We ran HSEsol on rhombohedral BeK4P2 (R-3m) and found that its theoretical bandgap is 1.73 eV. When a B-for-N substitution (B_{N}) in WC-type tungsten mononitride (12.5% B substitution) is calculated with PBEsol+SOC, the density of states within about 0.4 eV of the Fermi energy is 0.450 states/eV per atom. We ran optB86b-vdW on the (11-20) surface of HfAuIn (P-6m2) (11.7 Å film) and found that its density of states within about 0.2 eV of the Fermi energy is 0.772 states/eV per atom. We ran MACE-MPA-0 (machine-learned potential) on the rhombohedral AlCoCu5(11-20) surface (R3m) (3.8 Å thick film) and found that its surface energy per unit area is 1.48 J/m². We ran DFT-LDA on a Ge-for-Pd substitution (Ge_{Pd}) in L12 Pd3V (1-in-24 replacement) (remark: doubtful: it includes the strain energy of another functional's geometry) and found that its substitution energy E_sub is -0.13 eV. When the orthorhombic AuBaGa2Mg(100) surface (Imm2) (8.9 Å thick film) is calculated with r2SCAN meta-GGA, the density of states within about 0.2 eV of the Fermi energy is 0.679 states/eV per atom. We ran HSE06 hybrid DFT on a Zr-for-Ti substitution (Zr_{Ti}) in orthorhombic barium metatitanate (Amm2) (25% Zr substitution) (remark: doubtful) and found that its relative variation of the volume per atom is 3.439 %. We ran HSE06 hybrid DFT on monoclinic AgRbSe2Zn (C2/m) and found that its theoretical largest gap near EF is 2.492 eV and its theoretical occupied-unoccupied gap is 2.492 eV. We ran HSE06+D3(BJ) on a neutral Se interstitial in Ca2Al2Se5 (P-3m1) (36-atom cell, from the pure elements) (remark: doubtful: it includes the strain energy of another functional's geometry) and found that its defect formation enthalpy ΔHf is 1.14 eV. We ran DFT (PBEsol) on the rhombohedral HoKS2(11-20) surface (R-3m) (4.0 Å thick film) (remark: not the ground state) and found that its net magnetic moment μ is 1.00 μ_B/atom. When the (010) surface of Rb4IrO4 (C2/m) (12.9 Å film) is calculated with HSE06 hybrid DFT (remark: doubtful: two programs disagree under PBEsol), the theoretical bandgap is 1.70 eV. When the orthorhombic lithium ozonide(100) surface (Imm2) (5.4 Å thick film) is calculated with r2SCAN meta-GGA, the surface energy per unit area is 0.25 J/m². We ran DFT (PBEsol) on the hexagonal InLaRh(10-10) surface (P-62m) (6.5 Å thick film) and found that its WF is 2.89 eV. We ran sX-LDA on Ag2CuPS4 (Aem2) and found that its theoretical bandgap is 2.18 eV. We ran r2SCAN+SOC on the (110) surface of La2PdGa (P4/mmm) (12.9 Å film) and found that its surface energy per unit area is 0.85 J/m². When a neutral O monovacancy (V_{O}) (next to 2 Zr) in trigonal Ba3O9TaZr2 (P-3m1) (30-atom simulation cell, with respect to the elemental phases) is calculated with SCAN+rVV10 (remark: doubtful: it includes the strain energy of another functional's geometry), the defect formation enthalpy ΔHf is 7.29 eV. We ran DFT (PBEsol) on TaRh3 (P63/mmc) and found that its E_f is -0.60 eV/atom. We ran r2SCAN meta-GGA on a neutral C self-interstitial (C_{i}) in rhombohedral CNTiV (R3m) (32-atom simulation cell, with respect to the elemental phases) and found that its defect formation enthalpy ΔHf is 3.77 eV. We ran MS-PBEl on the monoclinic Rh4Sr3Zn2(001) surface (C2/m) (8.3 Å thick film) (remark: doubtful: it includes the strain energy of another functional's geometry) and found that its surface energy per unit area is 0.96 J/m². When Sb substituting for Ge in orthorhombic CuGeO3 (Pmma) (25% Sb) is calculated with r2SCAN+D3(BJ) (remark: not the ground state), the total magnetization of the cell is 3.042 μ_B and the maximum atom-resolved spin moment is 0.603 μ_B. We ran DFT (PBEsol) on a P-for-S substitution (P_{S}) (next to 2 Cr) in orthorhombic CrLaS3 (Pnma) (1-in-24 replacement) and found that its substitution energy E_sub is 1.71 eV. We ran DFT (PBEsol) on the body-centered tetragonal elemental gallium(110) surface (14.0 Å thick film) (remark: doubtful) and found that its density of states within about 0.2 eV of the Fermi energy is 0.431 states/eV per atom. When a slab cut parallel to the (001) plane of MoTa (~11 Å thick ({110} of the parent cubic lattice)) is calculated with r2SCAN meta-GGA, the WF is 4.80 eV. When the trigonal BiNiTe(11-20) surface (P3m1) (8.0 Å thick film) is calculated with DFT (PBEsol), the WF is 4.49 eV.